DFT results

With r2SCAN+rVV10, we obtain for Cu(111) on YPO4(100) (zircon structure) an equilibrium interface separation deq of 2.02 angstrom.
Calculations on tetragonal Nb4O5(201) on hexagonal Al5C3N(0001) with r2SCAN+rVV10 (remark: this method failed a lab check: work of separation) yield an ideal work of separation (W_sep) of 2.45 J m-2.
With r2SCAN+rVV10, we obtain for NaCl-type HoS(100) on orthorhombic SrBi2Ta2O9(100) (remark: this method failed a lab check: work of separation) an ideal work of separation (W_sep) of 2.71 J m-2.
With r2SCAN+rVV10, we obtain for tetragonal Zr3Te(110) on orthorhombic CdP2(100) (remark: this method failed a lab check: work of separation) an ideal work of separation (W_sep) of 3.11 J m-2.
Calculations on substitutional Pb on the Ge site at the GaAs/Ge(110) interface (1.46×10¹⁴ cm⁻²) with r2SCAN yield an E_seg (from bulk Ge) of -0.11 eV and a change in the band offsets of GaAs relative to Ge of 0.04 eV.
Calculations on cubic ZnS(100) on cubic GaP(100), coincidence cell 2 with r2SCAN+rVV10 yield a valence band discontinuity ΔEv (positive if higher in ZnS) of -0.49 eV. Experimentally, the interface of ZnS with GaP has a valence band offset of 0.83 eV (GaP's edge is the higher).
With r2SCAN with hybrid band edges, we obtain for a 4H-SiC channel with an amorphous Ga0.5Y0.5O0.91N0.39 dielectric (remark: a learned potential made the glass; this method failed a lab check: barrier for electrons) an electron injection barrier of -0.508 eV.
With r2SCAN+rVV10 with HSE06 band edges, we obtain for the orthorhombic Cu3Sn(001)/trigonal Ag2BaS2(10-11) contact (remark: this method failed a lab check: a barrier's change between two metals on one substrate) a Schottky barrier Φn of 0.80 eV and a Schottky barrier Φp of 1.19 eV.